{"compound": "C8H12N8O5", "space_group": "P-1", "method": "r2SCAN+rVV10", "calculated least direct gap [eV]": 3.38}
{"compound": "SnCu2LaSb", "space_group": "P4/nmm", "method": "DFT (r2SCAN)", "resistivity times mean free path along worst axis [×10⁻¹⁶ Ω m²]": 159}
{"compound": "Ca6Ge2NF", "space_group": "Fm-3m", "method": "GW (G0W0@r2SCAN)", "calculated least direct gap [eV]": 1.00, "quasiparticle weight at valence top": 0.72, "quasiparticle weight at conduction bottom": 0.72, "calculated band gap with spin-orbit coupling [eV]": 0.95, "calculated least direct gap with spin-orbit coupling [eV]": 0.95}
{"compound": "YCaF5", "space_group": "C2/c", "method": "r2SCAN shifted to the HSE06 gap", "refractive index at 589 nm (at 40° from a)": 1.51, "refractive index at 589 nm (along b)": 1.54, "refractive index at 589 nm (at 44° from c)": 1.54}
{"compound": "NbCrMnTe4", "space_group": "Cm", "method": "DFT (r2SCAN)", "elastic constant (C11) [GPa]": 81.0, "elastic constant (C12) [GPa]": 25.4, "elastic constant (C13) [GPa]": 23.5, "elastic constant (C22) [GPa]": 80.4, "elastic constant (C23) [GPa]": 27.0, "elastic constant (C33) [GPa]": 89.1}
{"compound": "Os2DySi2", "space_group": "I4/mmm", "method": "DFT (r2SCAN)", "remark": "metallic, and in good metals electrons carry most of the heat", "bulk over shear modulus": 1.96, "longitudinal sound speed [km/s]": 5.03, "transverse sound speed [km/s]": 2.77, "mean sound speed [km/s]": 3.09, "Debye temperature [K]": 360, "minimum lattice thermal conductivity [W/(m K)]": 0.90}
{"compound": "RuMn5Ti6", "space_group": "Immm", "method": "DFT (r2SCAN)", "states at the Fermi level [per eV per atom]": 0.78}
{"compound": "Ga8Pt2Rh", "space_group": "C2/m", "method": "DFT (r2SCAN)", "elastic constant (C46) [GPa]": -13.6}
{"compound": "RuNb3", "space_group": "Cmcm", "method": "DFT (r2SCAN)", "electrons per atom (filled shells, Nb 4d)": 4.2, "band centre from the Fermi level (filled shells, Nb 4d) [eV]": -2.26, "electrons per atom (filled shells, Ru 4d)": 7.2, "band centre from the Fermi level (filled shells, Ru 4d) [eV]": -2.95}
{"compound": "orthorhombic Mo3In2O12", "method": "DFT (r2SCAN)", "mean Bader basin volume (In) [Å³]": 11.4, "mean Bader basin volume (Mo) [Å³]": 11.5, "mean Bader basin volume (O) [Å³]": 18.6}
{"compound": "PtPd8Ca3", "space_group": "R-3m", "method": "DFT (r2SCAN)", "resistivity times mean free path along worst axis [×10⁻¹⁶ Ω m²]": 31.1}
{"compound": "Ru2InP", "space_group": "Pmmn", "method": "DFT (r2SCAN)", "electrons per atom (filled shells, P 3p)": 3.2, "band centre from the Fermi level (filled shells, P 3p) [eV]": -5.58}
{"compound": "Pd2Y6Si", "space_group": "P-62m", "method": "DFT (r2SCAN)", "calculated band gap [eV]": 0.00}
{"compound": "IrAuS2", "space_group": "P63/mmc", "method": "DFT (r2SCAN)", "mean Bader basin volume (Au) [Å³]": 26.4, "mean Bader basin volume (Ir) [Å³]": 15.7, "mean Bader basin volume (S) [Å³]": 17.4}
{"compound": "Rh3Ra2O8", "space_group": "P-1", "method": "DFT (r2SCAN)", "energy of formation [eV per atom]": -1.55}
{"compound": "AuIrI4", "space_group": "C2/c", "method": "r2SCAN+rVV10", "volume [Å³ per atom]": 37.5}
{"compound": "C8H12O5", "space_group": "P-1", "method": "r2SCAN+rVV10", "nearest neighbours (H–O) [Å]": 1.01, "nearest neighbours (C–H) [Å]": 1.08, "nearest neighbours (C–O) [Å]": 1.24, "nearest neighbours (C–C) [Å]": 1.33}
{"compound": "NpCs2Br8", "space_group": "C2/m", "method": "r2SCAN+rVV10", "nearest neighbours (Br–Br) [Å]": 2.40, "nearest neighbours (Np–Br) [Å]": 2.76, "nearest neighbours (Cs–Br) [Å]": 3.48}
{"compound": "CoFeHfSc", "space_group": "P4mm", "method": "DFT (r2SCAN)", "unscreened plasma energy of free electrons [eV]": 3.51, "least unscreened plasma energy over polarisations [eV]": 3.35, "lowest plasmon [eV]": 15.01, "sunlight absorbed by an opaque piece [%]": 48, "daylight through a 10 nm film [%]": 23, "width of hyperbolic range [eV]": 0.00}
{"compound": "Pb2CaRa3O6", "space_group": "P-3m1", "method": "DFT (r2SCAN)", "field gradient Vzz (Ca) [×10²¹ V/m²]": -1.06, "field gradient's asymmetry (Ca)": 0.00, "quadrupole coupling size (Ca) [MHz]": 1.05, "highest NQR line (Ca) [MHz]": 0.225, "field gradient Vzz (Pb) [×10²¹ V/m²]": -44.0, "field gradient's asymmetry (Pb)": 0.00}
{"compound": "HgCu2GeTeS3", "space_group": "Cm", "method": "r2SCAN shifted to the HSE06 gap", "refractive index at 589 nm (along b)": 3.14, "refractive index at 589 nm (along a)": 3.43, "refractive index at 589 nm (perpendicular to the ab plane)": 3.62}
{"compound": "Cs2K4Fe2O5", "space_group": "C2/m", "method": "r2SCAN+U", "elastic constant (C44) [GPa]": 10.8, "elastic constant (C55) [GPa]": 24.4, "elastic constant (C66) [GPa]": 16.4, "elastic constant (C15) [GPa]": 7.7, "elastic constant (C25) [GPa]": 0.8, "elastic constant (C35) [GPa]": 2.8}
{"compound": "Pu2HfH6", "space_group": "Immm", "method": "DFT (r2SCAN)", "nearest neighbours (Hf–H) [Å]": 2.05, "nearest neighbours (Pu–H) [Å]": 2.29}
{"compound": "Mn3ScSi2", "space_group": "P6/mmm", "method": "DFT (r2SCAN)", "quadrupole coupling size (Mn) [MHz]": 34.9, "highest NQR line (Mn) [MHz]": 9.67, "field gradient Vzz (Si) [×10²¹ V/m²]": -4.79, "field gradient's asymmetry (Si)": 0.17}